First-principles data

Crystal & Symmetry & Case & Method & Remark & Result \\
\hline
orthorhombic LuNiGe$_3$ & Cmmm & r2SCAN-relaxed structure, c < a < b & LAK + Boltzmann transport with a constant mean free path & the same calculation in r2SCAN missed its lab check; a component's sign depends on the scattering that is assumed; so anisotropic that a polycrystal's value can lie far from the mean & 295 K ordinary Hall coeff. (low field, B along a, − for electrons, + for holes) -0.839 ×10⁻¹⁰ m³/C; ordinary Hall coefficient R$_0$ at 295 K in a weak field parallel to b (negative for electron-like carriers) 4.80 ×10⁻¹⁰ m³/C; normal Hall coefficient at 295 K in a weak magnetic field parallel to c (negative for n-type conduction) -1.42 ×10⁻¹⁰ m³/C; low-field ordinary Hall constant at 295 K, averaged over field directions (positive if hole-like) 0.848 ×10⁻¹⁰ m³/C \\
orthorhombic Mg$_2$Au & Pnma & geometry optimized at the r²SCAN level, axis convention b < a < c & r2SCAN + Boltzmann transport with a constant relaxation time & this method missed its lab check on Hall coefficients for a constant mean free path; a component's sign depends on the scattering that is assumed & 295 K ordinary Hall coeff. (low field, B along a, − for electrons, + for holes) 0.255 ×10⁻¹⁰ m³/C; ordinary Hall coefficient R$_0$ at 295 K in a weak field parallel to b (negative for electron-like carriers) 0.449 ×10⁻¹⁰ m³/C; normal Hall coefficient at 295 K in a weak magnetic field parallel to c (negative for n-type conduction) 1.08 ×10⁻¹⁰ m³/C; low-field ordinary Hall constant at 295 K, averaged over field directions (positive if hole-like) 0.594 ×10⁻¹⁰ m³/C \\
antiperovskite Y3TlC & Pm-3m & r2SCAN structure & r2SCAN+SOC + Boltzmann transport with a constant mean free path & the same calculation in r2SCAN missed its lab check; its Fermi surface is small, so slight doping could change this greatly & ordinary low-field Hall coefficient R$_H$ at 295 K (negative for electrons) -174 ×10⁻¹⁰ m³/C \\
cubic PdGa & P2$_1$3 & r2SCAN-optimized geometry & PBEsol + Boltzmann transport with a constant relaxation time & the same calculation in r2SCAN missed its lab check on Hall coefficients for a constant mean free path & ordinary low-field Hall coefficient R$_H$ at 295 K (negative for electrons) 4.03 ×10⁻¹⁰ m³/C \\
orthorhombic Pd$_2$Zn & Pnma & geometry optimized at the r²SCAN level, axis convention b < a < c & r2SCAN+SOC + Boltzmann transport with a constant relaxation time & the same calculation in r2SCAN missed its lab check on Hall coefficients for a constant mean free path & 295 K ordinary Hall coeff. (low field, B along a, − for electrons, + for holes) -3.09 ×10⁻¹⁰ m³/C; ordinary Hall coefficient R$_0$ at 295 K in a weak field parallel to b (negative for electron-like carriers) -1.48 ×10⁻¹⁰ m³/C; normal Hall coefficient at 295 K in a weak magnetic field parallel to c (negative for n-type conduction) 0.533 ×10⁻¹⁰ m³/C; low-field ordinary Hall constant at 295 K, averaged over field directions (positive if hole-like) -1.34 ×10⁻¹⁰ m³/C \\
Ga & Cmce & r2SCAN structure, axes a < c < b & r2SCAN+SOC + Boltzmann transport with a constant mean free path & the same calculation in r2SCAN missed its lab check; a component's sign depends on the scattering that is assumed; so anisotropic that a polycrystal's value can lie far from the mean & 295 K ordinary Hall coeff. (low field, B along a, − for electrons, + for holes) -1.14 ×10⁻¹⁰ m³/C; ordinary Hall coefficient R$_0$ at 295 K in a weak field parallel to b (negative for electron-like carriers) 2.34 ×10⁻¹⁰ m³/C; normal Hall coefficient at 295 K in a weak magnetic field parallel to c (negative for n-type conduction) -2.26 ×10⁻¹⁰ m³/C; low-field ordinary Hall constant at 295 K, averaged over field directions (positive if hole-like) -0.352 ×10⁻¹⁰ m³/C \\
Cu3Au-type TiIr$_3$ & - & r2SCAN-optimized geometry & r2SCAN+SOC + Boltzmann transport with a constant relaxation time & the same calculation in r2SCAN missed its lab check on Hall coefficients for a constant mean free path & ordinary low-field Hall coefficient R$_H$ at 295 K (negative for electrons) 1.62 ×10⁻¹⁰ m³/C \\
SrHg2 & P6/mmm & - & RPBE + Boltzmann transport with electron-phonon scattering & the same calculation in r2SCAN missed its lab check on Hall coefficients for a constant mean free path; the lattice has imaginary phonons at 295 K in one or more functionals & 295 K ordinary Hall coeff. (low field, B along a, − for electrons, + for holes) 1.00 ×10⁻¹⁰ m³/C; normal Hall coefficient at 295 K in a weak magnetic field parallel to c (negative for n-type conduction) -1.24 ×10⁻¹⁰ m³/C; low-field ordinary Hall constant at 295 K, averaged over field directions (positive if hole-like) 0.253 ×10⁻¹⁰ m³/C; Hall mobility μ$_H$ limited by electron-phonon scattering (T = 295 K, from orientationally averaged quantities) 0.65 cm² V⁻¹ s⁻¹ \\
orthorhombic Pd$_3$S & Cmcm & crystal structure from r²SCAN, cell edges b, c, a in order of increasing length & HSE06 + Boltzmann transport with a constant relaxation time & the same calculation in r2SCAN missed its lab check on Hall coefficients for a constant mean free path; the mean Hall coefficient's sign depends on the scattering that is assumed; so anisotropic that a polycrystal's value can lie far from the mean & 295 K ordinary Hall coeff. (low field, B along a, − for electrons, + for holes) -13.8 ×10⁻¹⁰ m³/C; ordinary Hall coefficient R$_0$ at 295 K in a weak field parallel to b (negative for electron-like carriers) -2.01 ×10⁻¹⁰ m³/C; normal Hall coefficient at 295 K in a weak magnetic field parallel to c (negative for n-type conduction) 2.33 ×10⁻¹⁰ m³/C; low-field ordinary Hall constant at 295 K, averaged over field directions (positive if hole-like) -4.48 ×10⁻¹⁰ m³/C \\
orthorhombic LuTe$_3$ & Cmcm & structure optimized with r2SCAN, axes chosen so that b > c > a & LAK + Boltzmann transport with a constant mean free path & the same calculation in r2SCAN missed its lab check; without dispersion, so weakly bound layers or chains may lie too far apart; so anisotropic that a polycrystal's value can lie far from the mean; numerically unsure, as it hardly conducts in one direction & 295 K ordinary Hall coeff. (low field, B along a, − for electrons, + for holes) -1.56 ×10⁻¹⁰ m³/C; ordinary Hall coefficient R$_0$ at 295 K in a weak field parallel to b (negative for electron-like carriers) 0.021 ×10⁻¹⁰ m³/C; normal Hall coefficient at 295 K in a weak magnetic field parallel to c (negative for n-type conduction) -8.78 ×10⁻¹⁰ m³/C; low-field ordinary Hall constant at 295 K, averaged over field directions (positive if hole-like) -3.44 ×10⁻¹⁰ m³/C \\
hexagonal LiAu$_3$Sn$_4$ & P6$_3$mc & r2SCAN-optimized geometry & PBEsol + Boltzmann transport with a constant relaxation time & the same calculation in r2SCAN missed its lab check on Hall coefficients for a constant mean free path; so anisotropic that a polycrystal's value can lie far from the mean & 295 K ordinary Hall coeff. (low field, B along a, − for electrons, + for holes) 2.30 ×10⁻¹⁰ m³/C; normal Hall coefficient at 295 K in a weak magnetic field parallel to c (negative for n-type conduction) 5.11 ×10⁻¹⁰ m³/C; low-field ordinary Hall constant at 295 K, averaged over field directions (positive if hole-like) 3.24 ×10⁻¹⁰ m³/C \\
cubic Hf$_2$Rh & Fd$\bar{3}$m & r2SCAN-optimized geometry & HSE06 + Boltzmann transport with a constant relaxation time & the same calculation in r2SCAN missed its lab check on Hall coefficients for a constant mean free path; the mean Hall coefficient's sign depends on the scattering that is assumed; may not be converged & ordinary low-field Hall coefficient R$_H$ at 295 K (negative for electrons) 1.07 ×10⁻¹⁰ m³/C \\
hexagonal Lu$_8$Te & P$\bar{6}$2m & r2SCAN-optimized geometry & PBEsol + Boltzmann transport with a constant relaxation time & the same calculation in r2SCAN missed its lab check on Hall coefficients for a constant mean free path; a component's sign depends on the scattering that is assumed; so anisotropic that a polycrystal's value can lie far from the mean & 295 K ordinary Hall coeff. (low field, B along a, − for electrons, + for holes) -4.43 ×10⁻¹⁰ m³/C; normal Hall coefficient at 295 K in a weak magnetic field parallel to c (negative for n-type conduction) -35.7 ×10⁻¹⁰ m³/C; low-field ordinary Hall constant at 295 K, averaged over field directions (positive if hole-like) -14.9 ×10⁻¹⁰ m³/C \\
tetragonal RbAgF$_3$ & I4/mcm & r2SCAN-optimized geometry & r2SCAN+SOC + Boltzmann transport with a constant relaxation time & the same calculation in r2SCAN missed its lab check on Hall coefficients for a constant mean free path; the mean Hall coefficient's sign depends on the scattering that is assumed & 295 K ordinary Hall coeff. (low field, B along a, − for electrons, + for holes) 1.84 ×10⁻¹⁰ m³/C; normal Hall coefficient at 295 K in a weak magnetic field parallel to c (negative for n-type conduction) 8.01 ×10⁻¹⁰ m³/C; low-field ordinary Hall constant at 295 K, averaged over field directions (positive if hole-like) 3.89 ×10⁻¹⁰ m³/C \\
orthorhombic LaTe$_2$ & Pma2 & geometry optimized at the r²SCAN level, axis convention b < a < c & HSE06 + Boltzmann transport with a constant relaxation time & the same calculation in r2SCAN missed its lab check on Hall coefficients for a constant mean free path; without dispersion, so weakly bound layers or chains may lie too far apart; its Fermi surface is small, so slight doping could change this greatly; so anisotropic that a polycrystal's value can lie far from the mean & 295 K ordinary Hall coeff. (low field, B along a, − for electrons, + for holes) -1530 ×10⁻¹⁰ m³/C; ordinary Hall coefficient R$_0$ at 295 K in a weak field parallel to b (negative for electron-like carriers) -754 ×10⁻¹⁰ m³/C; normal Hall coefficient at 295 K in a weak magnetic field parallel to c (negative for n-type conduction) 139 ×10⁻¹⁰ m³/C; low-field ordinary Hall constant at 295 K, averaged over field directions (positive if hole-like) -715 ×10⁻¹⁰ m³/C \\
monoclinic IrTe$_2$ & C2/m & crystal structure from r²SCAN, cell edges b, c, a in order of increasing length & r2SCAN + Boltzmann transport with a constant relaxation time & this method missed its lab check on Hall coefficients for a constant mean free path; so anisotropic that a polycrystal's value can lie far from the mean & low-field ordinary Hall constant at 295 K, averaged over field directions (positive if hole-like) -1.82 ×10⁻¹⁰ m³/C \\
hexagonal Pt$_2$Sn$_3$ & P6$_3$/mmc & r2SCAN-optimized geometry & r2SCAN+SOC + Boltzmann transport with a constant relaxation time & the same calculation in r2SCAN missed its lab check on Hall coefficients for a constant mean free path; so anisotropic that a polycrystal's value can lie far from the mean & 295 K ordinary Hall coeff. (low field, B along a, − for electrons, + for holes) 2.64 ×10⁻¹⁰ m³/C; normal Hall coefficient at 295 K in a weak magnetic field parallel to c (negative for n-type conduction) 0.924 ×10⁻¹⁰ m³/C; low-field ordinary Hall constant at 295 K, averaged over field directions (positive if hole-like) 2.07 ×10⁻¹⁰ m³/C \\
LaCu2Si2 & I4/mmm & r2SCAN structure & HSE06 + Boltzmann transport with a constant mean free path & the same calculation in r2SCAN missed its lab check & 295 K ordinary Hall coeff. (low field, B along a, − for electrons, + for holes) 4.26 ×10⁻¹⁰ m³/C; normal Hall coefficient at 295 K in a weak magnetic field parallel to c (negative for n-type conduction) 1.79 ×10⁻¹⁰ m³/C; low-field ordinary Hall constant at 295 K, averaged over field directions (positive if hole-like) 3.44 ×10⁻¹⁰ m³/C \\
MoSn2 & P6222 & r2SCAN structure & LAK + Boltzmann transport with a constant relaxation time & the same calculation in r2SCAN missed its lab check on Hall coefficients for a constant mean free path; so anisotropic that a polycrystal's value can lie far from the mean & 295 K ordinary Hall coeff. (low field, B along a, − for electrons, + for holes) 14.9 ×10⁻¹⁰ m³/C; normal Hall coefficient at 295 K in a weak magnetic field parallel to c (negative for n-type conduction) -9.45 ×10⁻¹⁰ m³/C; low-field ordinary Hall constant at 295 K, averaged over field directions (positive if hole-like) 6.75 ×10⁻¹⁰ m³/C \\
monoclinic BaSb$_3$ & C2/m & r2SCAN-relaxed structure, c < b < a & HSE06 + Boltzmann transport with a constant relaxation time & the same calculation in r2SCAN missed its lab check on Hall coefficients for a constant mean free path; without dispersion, so weakly bound layers or chains may lie too far apart; its Fermi surface is small, so slight doping could change this greatly; the mean Hall coefficient's sign depends on the scattering that is assumed; so anisotropic that a polycrystal's value can lie far from the mean & low-field ordinary Hall constant at 295 K, averaged over field directions (positive if hole-like) -2.41 ×10⁻¹⁰ m³/C \\
TiP & P63/mmc & r2SCAN structure & HSE06 + Boltzmann transport with a constant relaxation time & the same calculation in r2SCAN missed its lab check on Hall coefficients for a constant mean free path; the mean Hall coefficient's sign depends on the scattering that is assumed & 295 K ordinary Hall coeff. (low field, B along a, − for electrons, + for holes) 3.07 ×10⁻¹⁰ m³/C; normal Hall coefficient at 295 K in a weak magnetic field parallel to c (negative for n-type conduction) -2.32 ×10⁻¹⁰ m³/C; low-field ordinary Hall constant at 295 K, averaged over field directions (positive if hole-like) 1.28 ×10⁻¹⁰ m³/C \\
Nb3Ir & Pm-3n & r2SCAN structure & PBEsol + Boltzmann transport with a constant relaxation time & the same calculation in r2SCAN missed its lab check on Hall coefficients for a constant mean free path; the mean Hall coefficient's sign depends on the scattering that is assumed & ordinary low-field Hall coefficient R$_H$ at 295 K (negative for electrons) -0.284 ×10⁻¹⁰ m³/C \\
orthorhombic Pd$_3$Te$_2$ & Cmcm & structure optimized with r2SCAN, axes chosen so that b > c > a & HSE06 + Boltzmann transport with a constant relaxation time & the same calculation in r2SCAN missed its lab check on Hall coefficients for a constant mean free path; a component's sign depends on the scattering that is assumed; so anisotropic that a polycrystal's value can lie far from the mean & 295 K ordinary Hall coeff. (low field, B along a, − for electrons, + for holes) 1.34 ×10⁻¹⁰ m³/C; ordinary Hall coefficient R$_0$ at 295 K in a weak field parallel to b (negative for electron-like carriers) -0.402 ×10⁻¹⁰ m³/C; normal Hall coefficient at 295 K in a weak magnetic field parallel to c (negative for n-type conduction) 1.11 ×10⁻¹⁰ m³/C; low-field ordinary Hall constant at 295 K, averaged over field directions (positive if hole-like) 0.684 ×10⁻¹⁰ m³/C \\
tetragonal Ta$_2$CrB$_2$ & P4/mbm & r2SCAN-optimized geometry & r2SCAN + Boltzmann transport with a constant mean free path & this method missed its lab check; a component's sign depends on the scattering that is assumed; the bands' parts of the mean Hall coefficient nearly cancel, so unequal scattering could change even its sign & 295 K ordinary Hall coeff. (low field, B along a, − for electrons, + for holes) 0.896 ×10⁻¹⁰ m³/C; normal Hall coefficient at 295 K in a weak magnetic field parallel to c (negative for n-type conduction) -11.1 ×10⁻¹⁰ m³/C; low-field ordinary Hall constant at 295 K, averaged over field directions (positive if hole-like) -3.09 ×10⁻¹⁰ m³/C \\